DFT results

Ga$_8$O$_5$(BO$_4$)(BO$_3$)$_3$ (Cm)
functional: the RPA on the volume (on r2SCAN's orbitals)
RPA equilibrium volume: 11.34 Å^3/atom

BaCaAu2As2 (Pnnm)
functional: r2SCAN
magnetic moment: 0.00 Bohr magnetons per atom

W$_2$Al$_4$Si (C2/m)
functional: r2SCAN
shear modulus G: 131 GPa
elastic modulus: 314 GPa

Cu$_3$AlO$_6$ (Pmma)
functional: r2SCAN+U
average volume per atom: 9.7 Å^3/atom

RbFeSiO4 (P63), start: r²SCAN
functional: DFT (r2SCAN)
r2SCAN mean-field band gap underlying one-shot GW: 2.77 eV

Ba$_3$SrCu$_2$Se$_4$ (P-1)
functional: r2SCAN
E$_f$: -1.85 eV per atom

RePdP2 (C2/m)
functional: r2SCAN+rVV10
magnetic moment: 0.00 Bohr magnetons per atom

FeSnAs (P4/nmm)
functional: r2SCAN+rVV10
average volume per atom: 19.5 Å^3/atom

BaSr$_5$As$_3$ (R-3)
functional: r2SCAN
ρ$_{calc}$: 4.28 g/cc
decomposition energy (negative if stable): 23 meV atom⁻¹
cohesion energy: 3.29 eV per atom
electronic density of states at the Fermi level N(E$_F$): 0.15 per eV per atom

ScMoFeRu$_3$Ga$_2$ (Cmme)
functional: PBEsol
remark: the magnetic order is undecided
site magnetic moment (max.): 0.34 μB
μ$_{0M}$: 0.04 T
Fermi-level spin polarization magnitude: 36 %
min(E$_{non}$-FM) − E$_{FM}$: 1 meV per magnetic atom

VWSn$_2$ (Pmma)
functional: r2SCAN
remark: the magnetic order is undecided
site magnetic moment (max.): 1.52 μB
μ$_{0M}$: 0.00 T
Fermi-level spin polarization magnitude: 0.00 %

BaMg2P2 (P-3m1)
functional: HSE06
theoretical band-gap energy: 1.79 eV

ScCr$_3$Te$_6$ (P-31c)
functional: r2SCAN+rVV10
E$_f$: -0.67 eV per atom

PrZn3MnN4 (P2/m)
functional: r2SCAN
remark: 4f levels left out
theoretical band-gap energy: 0.00 eV

Cu$_3$Si$_4$CO$_{12}$F$_2$ (P-1)
functional: r2SCAN+U+rVV10
E$_f$: -2.27 eV per atom

Mn4Co8Ge3P (Pm-3m)
functional: r2SCAN
E$_f$: -0.19 eV per atom